Calculated properties

Ti5Mn4 in P-31m; DFT-PBEsol; mean atomic volume: 13.1 Å³/atom
NiCo2SnO6 in R3; r2SCAN+U+rVV10; E_form: -1.38 eV/atom
rhombohedral Li3PbTe in R-3m; HSE06 with spin-orbit coupling; calculated electronic band gap: 0.11 eV
orthorhombic K2MnO4 in Pnma; r2SCAN+U; G-modulus: 14 GPa; E: 37 GPa